Simulation summary

formula & case & method & result \\
\hline
gaseous Sb(OEt)3⁺ & doublet, rearranged, cation of: triethoxoantimony & ωB97X-D3(BJ) & shortest Sb–O distance 1.889 Å \\
gaseous Sb(OEt)2⁻ & singlet, anion of: diethoxoantimony & ωB97X-D3(BJ) & center-to-ligand d$_{min}$(Sb–O) 2.032 Å; center-to-ligand d$_{max}$(Sb–O) 2.039 Å; angle O-Sb-O 95 deg \\